{"compound": "beta-Nb2C", "system": "In on the Nb site, 1 out of 18", "method": "DFT (r2SCAN)", "average DOS within approximately ±0.4 eV of the Fermi level [states/eV per atom]": 0.449}
{"compound": "Cd2In2O5", "space_group": "R3m, no. 160", "system": "neutral vacancy on the In sublattice (5-fold site), supercell size: 36 atoms", "method": "DFT (PBEsol)", "total spin moment per cell [μB]": 3, "largest on-site spin moment [μB]": 0.299}
{"compound": "ordered InAs0.75Sb0.25", "space_group": "P-4m2, no. 115", "system": "Sn on the As site (site 2 of 2), 1 out of 12", "method": "DFT (r2SCAN)", "remark": "doubtful", "total spin moment per cell [μB]": 0.500, "largest on-site spin moment [μB]": 0.098}
{"compound": "ZrSn2SSe5", "space_group": "Cm", "system": "sheet, 2 layers", "method": "rVV10", "calculated E_g^dir [eV]": 0.400}
{"compound": "Sc2SnN", "space_group": "R-3m, no. 166", "system": "(11-20) slab, t_film = 9.8 Å", "method": "DFT (r2SCAN)", "γ_surf [J/m²]": 1.48}
{"compound": "Bi2Sb3GaTe9", "space_group": "Cm, no. 8", "method": "HSE06+D3(BJ)", "calculated band gap [eV]": 0.23}
{"compound": "MgCu2SiSe4", "space_group": "Pmn21, no. 31", "system": "Re on the Si site, 1 out of 4", "method": "r2SCAN+D3(BJ)", "remark": "doubtful: it includes the strain energy of another functional's geometry", "substitution energy E_sub [eV]": 2.84}
{"compound": "GaGe3C3N", "space_group": "Pm, no. 6", "method": "PET-OMAD-S (machine-learned potential)", "enthalpy of formation [eV atom⁻¹]": 0.16}
{"compound": "ScZrCoSi2", "space_group": "C2/m", "method": "MACE-MPA-0 (machine-learned potential)", "G_Hill [GPa]": 80.62, "E_VRH [GPa]": 202.0, "Poisson's ratio (Hill)": 0.253, "longitudinal sound velocity v_l (polycrystalline) [km/s]": 6.814, "polycrystalline shear wave velocity [km/s]": 3.918, "Debye temperature from elastic wave velocities [K]": 515.3}
{"compound": "ordered CsNa0.5Li0.5Te", "space_group": "P-4m2, no. 115", "method": "SOGGA", "calculated width of the largest electronic gap close to E_F [eV]": 2.202, "calculated E_LUMO − E_HOMO [eV]": 2.202}
{"compound": "HCuOF", "space_group": "P21/c, no. 14", "system": "neutral vacancy on the O sublattice, supercell size: 32 atoms", "method": "DFT (PBEsol)", "total spin moment per cell [μB]": 0.000, "largest on-site spin moment [μB]": 0.596}
{"compound": "Mo4AsP3", "space_group": "Pm", "method": "DFT (PBEsol)", "average DOS within approximately ±0.4 eV of the Fermi level [states/eV per atom]": 0.588, "G_Hill [GPa]": 116.1, "E_VRH [GPa]": 294.8, "largest normal-mode wavenumber at the simulation cell's Brillouin-zone center [cm^-1]": 410.5, "mixing energy relative to MoAs and MoP in the Pnma structure [meV/atom]": 9.217, "Poisson's ratio (Hill)": 0.269}
{"compound": "CaPd2Sn", "space_group": "Pmmn", "system": "(010) surface, 10.2 Å film", "method": "DFT (PBEsol)", "average DOS within approximately ±0.2 eV of the Fermi level [states/eV per atom]": 0.455}
{"compound": "Ta2RuAl3", "space_group": "P63/mmc, no. 194", "system": "neutral vacancy on the Ru sublattice, 36-atom supercell, referenced to the pure elements", "method": "DFT (PBEsol)", "defect formation enthalpy ΔH_f [eV]": 2.47}
{"compound": "CaNi2Zn3", "space_group": "P6/mmm", "system": "Cu substituting for Ni, 1 in 12", "method": "DFT (PBEsol)", "substitution energy E_sub [eV]": 0.36}
{"compound": "Ti3Al", "space_group": "I4/mmm, no. 139", "system": "neutral vacancy on the Ti sublattice (site 1 of 2), supercell size: 36 atoms", "method": "DFT (r2SCAN)", "mean radial shift ⟨Δr⟩ of the defect's first neighbours (negative if inward) [angstrom]": 0.015, "max. displacement of host atoms [angstrom]": 0.040}
{"compound": "YGa3Al2", "space_group": "P-3m1, no. 164", "system": "(10-10) slab, t_film = 11.7 Å", "method": "DFT-LDA", "remark": "doubtful: it includes the strain energy of another functional's geometry", "γ_surf [J/m²]": 1.19}
{"compound": "MgCd3Zn2S6", "space_group": "P31m", "system": "(10-10) surface, 6.0 Å film", "method": "hybrid DFT (HSE06)", "average nearest-neighbor distance [angstrom]": 2.355, "slab thickness d between the centres of the outermost atoms [angstrom]": 4.374, "minimum distance between any two atoms [angstrom]": 2.256}
{"compound": "AgNCO", "space_group": "P21/m", "system": "sheet, 2 layers", "method": "GAM", "harmonic mean of the directional hole effective masses [m₀]": 1.483}
{"compound": "MgGeP2", "space_group": "I-42d, no. 122", "measured": "MgGeP2 (sphalerite, F-43m): band gap 2.0 eV", "method": "DFT (PBEsol)", "calculated width of the largest electronic gap close to E_F [eV]": 1.281, "calculated E_LUMO − E_HOMO [eV]": 1.281}
{"compound": "Lu2TiO5", "space_group": "P21/m, no. 11", "system": "neutral vacancy on the O sublattice (next to 3 Lu and 1 Ti), supercell size: 32 atoms", "method": "hybrid DFT (HSE06)", "calculated width of the largest electronic gap close to E_F [eV]": 3.217, "calculated E_LUMO − E_HOMO [eV]": 1.545}
{"compound": "Al8As3PSb4", "space_group": "R-3m", "method": "PET-MAD-S 1.6 (machine-learned potential)", "Debye temperature from elastic wave velocities [K]": 325.5}
{"compound": "Fr3KBr4", "space_group": "Cmmm, no. 65", "method": "DFT (PBEsol)", "remark": "doubtful", "harmonic mean of the directional hole effective masses [m₀]": 1.218}
{"compound": "B2AsP", "space_group": "P-4m2, no. 115", "method": "LAK", "atomic volume [Å^3/atom]": 12.9}